When the reaction benzaldehyde → benzaldehyde* (bound by its C and its O) on amorphous Al2O3 with 7.2 OH per nm² (1.11 nm² cell) is calculated with r2SCAN+rVV10 (remark: one patch of a glass that a learned potential made; the product is barely a minimum; the slab has a lower form), the bond distance of the new C-O bond in the final state is 1.53 Å and the bond distance of the new O-Al bond in the final state is 1.78 Å. When the reaction O-Ti(OiPr)3* + O3 → O-Ti(OiPr)2(OCMe2-OOOH)* (oxidant's insertion; following O-H* + Ti(OiPr)4 → O-Ti(OiPr)3* + iPrOH; the grafted Ti is bonded to one O and one OH of the surface) on hydroxylated anatase TiO2(001) (4.7 terminal OH nm⁻²) (1.28 nm² supercell) is calculated with r2SCAN+rVV10, the product-state bond length of the newly formed C–O bond is 1.43 Å and the product-state bond length of the newly formed H–O bond is 0.99 Å. We ran r2SCAN+rVV10 on the reaction butanal → C4H8O* (in which the surface's O-Si bond parts) on amorphous SiO2 with 4.1 OH per nm² (1.45 nm² cell) (remark: one patch of a glass that a learned potential made; the slab has a lower form) and found that its bond distance of the new C-O bond in the final state is 1.40 Å and its bond distance of the new O-Si bond in the final state is 1.64 Å. We ran r2SCAN+rVV10 on the etch step (*C)3CH + H2O(g) → (*C)3C(OH) + H2(g) (H2O replacing H) on diamond(111), with one H on each top C atom (0.88 nm² supercell) and found that its length of the C–O bond formed in the reaction, in the product geometry is 1.44 Å.